Formula & Symmetry & Functional & Result \\
\hline
Rb$_3$Ho$_2$BiS$_6$ & C2/m & r2SCAN+rVV10 & bismuth electric field gradient (V$_{zz}$) -5.30 ×10²¹ V/m²; η$_Q$(Bi) 0.04; unsigned quadrupole coupling constant (QCC) of Bi 54.1 MHz; highest Bi NQR frequency 9.01 MHz \\
D019 Fe$_3$Sn & P6$_3$/mmc & DFT-r2SCAN & iron electric field gradient (V$_{zz}$) -2.43 ×10²¹ V/m²; η$_Q$(Fe) 0.87; tin electric field gradient (V$_{zz}$) 0.03 ×10²¹ V/m² \\
Cr$_2$Rh$_8$Zn & C2/m & DFT-r2SCAN & chromium electric field gradient (V$_{zz}$) -0.73 ×10²¹ V/m²; η$_Q$(Cr) 0.51; unsigned quadrupole coupling constant (QCC) of Cr 2.66 MHz; highest Cr NQR frequency 1.39 MHz; zinc electric field gradient (V$_{zz}$) -0.60 ×10²¹ V/m²; η$_Q$(Zn) 0.17 \\
La$_3$Ag$_2$Zn$_2$Si$_4$ & Immm & DFT-r2SCAN & silver electric field gradient (V$_{zz}$) 12.8 ×10²¹ V/m²; η$_Q$(Ag) 0.17; zinc electric field gradient (V$_{zz}$) -3.05 ×10²¹ V/m²; η$_Q$(Zn) 0.19; unsigned quadrupole coupling constant (QCC) of Zn 9.01 MHz; highest Zn NQR frequency 2.68 MHz \\
Ni$_5$PdCu$_6$ & Immm & DFT-r2SCAN & palladium electric field gradient (V$_{zz}$) -2.47 ×10²¹ V/m²; η$_Q$(Pd) 0.50; unsigned quadrupole coupling constant (QCC) of Pd 39.4 MHz; highest Pd NQR frequency 11.3 MHz \\
Rb$_3$Eu(PO$_4$)$_2$ & P$\bar{3}$m1 & DFT-r2SCAN & phosphorus electric field gradient (V$_{zz}$) -2.54 ×10²¹ V/m²; η$_Q$(P) 0.00 \\
Hf$_3$Zr$_3$AlSb$_2$ & P$\bar{6}$2m & DFT-r2SCAN & antimony electric field gradient (V$_{zz}$) 4.45 ×10²¹ V/m²; η$_Q$(Sb) 0.00; unsigned quadrupole coupling constant (QCC) of Sb 58.4 MHz; highest Sb NQR frequency 17.5 MHz \\
HfTiCAs & P$\bar{3}$m1 & DFT-r2SCAN & hafnium electric field gradient (V$_{zz}$) -1.17 ×10²¹ V/m²; η$_Q$(Hf) 0.00; unsigned quadrupole coupling constant (QCC) of Hf 95.2 MHz; highest Hf NQR frequency 20.4 MHz; titanium electric field gradient (V$_{zz}$) -0.48 ×10²¹ V/m²; η$_Q$(Ti) 0.00 \\